When the (110) surface of TaMo2 (Fmmm) (6.6 Å film) is calculated with DFT-PBE, the density of states within about 0.2 eV of the Fermi level is 1.127 states/eV per atom.

When the (0001) surface of D019 WIr3 (P63/mmc) (11.0 Å film) is calculated with DFT-r2SCAN, the density of states within about 0.2 eV of the Fermi level is 0.636 states/eV per atom.

We ran DFT-PBEsol on the (100) surface of NiCuAl (Imm2) (9.7 Å film) and found that its density of states within about 0.2 eV of the Fermi level is 0.506 states/eV per atom.

We ran RPBE on the (100) face of Mn2Fe2Co (C2/m, no. 12) (5.7-Å-thick slab) and found that its density of states within about 0.2 eV of the Fermi level is 1.231 states/eV per atom, its spin polarisation near the Fermi level is -0.62 % and its largest spin moment on one atom is 3.422 μB.

We ran PBE+D3(BJ) on TiSnSe4 (P2/m, no. 10) and found that its density of states within about 0.2 eV of the Fermi level is 0.287 states/eV per atom.

When the (10-10) face of NiAs-type chromium antimonide (10.4-Å-thick slab) is calculated with DFT (LDA), the density of states within about 0.2 eV of the Fermi level is 0.497 states/eV per atom and the largest spin moment on one atom is 3.328 μB.

We ran DFT-r2SCAN on the (101) surface of ThCr2Si2-type BaRh2As2 (I4/mmm) (7.7 Å film) and found that its density of states within about 0.2 eV of the Fermi level is 0.290 states/eV per atom.

We ran DFT-PBE on the (0001) face of Nb3Te4 (P6_3/m, no. 176) (7.3-Å-thick slab) and found that its density of states within about 0.2 eV of the Fermi level is 0.719 states/eV per atom.

We ran DFT-PBE on a (100) film of InBi (about 12 Å thick, with Sb for the outermost Bi) and found that its density of states within about 0.2 eV of the Fermi level is 0.436 states/eV per atom.

We ran DFT-PBE on the (100) face of ordered NbAs0.5P0.5 (Imm2, no. 44) (10.2-Å-thick slab) and found that its density of states within about 0.2 eV of the Fermi level is 0.608 states/eV per atom.

We ran DFT-PBEsol on LaAu3 (P6_3/mmc, no. 194) and found that its density of states within about 0.2 eV of the Fermi level is 0.427 states/eV per atom.

We ran DFT-PBE on the (10-10) face of platinum ditelluride (P-3m1, no. 164) (7.0-Å-thick slab) and found that its density of states within about 0.2 eV of the Fermi level is 0.187 states/eV per atom.

When the (100) face of titanium monosilicide (Cmmm, no. 65) (16.3-Å-thick slab) is calculated with DFT-PBEsol (remark: doubtful), the density of states within about 0.2 eV of the Fermi level is 0.583 states/eV per atom.

We ran DFT (LDA) on the (001) face of ordered In0.5Ga0.5Bi (P-4m2, no. 115) (4.7-Å-thick slab) (remark: doubtful: the k-mesh, or the interpolation on it, may be too coarse) and found that its density of states within about 0.2 eV of the Fermi level is 0.217 states/eV per atom.

We ran DFT-PBEsol on the (110) face of Cr3Te4 (C2/m, no. 12) (11.2-Å-thick slab) and found that its density of states within about 0.2 eV of the Fermi level is 0.374 states/eV per atom, its spin polarisation near the Fermi level is 93.49 % and its largest spin moment on one atom is 3.238 μB.

When the (100) face of SrGa4 (I4/mmm, no. 139) (4.4-Å-thick slab) is calculated with DFT-PBEsol (remark: doubtful), the density of states within about 0.2 eV of the Fermi level is 0.576 states/eV per atom.